Calculated properties

compound & symmetry & method & remark & calculated E$_g$^dir [eV] \\
\hline
In$_2$GaPSb$_2$ & I$\bar{4}$m2, #119 & r2SCAN meta-GGA & doubtful: the gap is so narrow that the bands may be crossed or inverted & 0.043 \\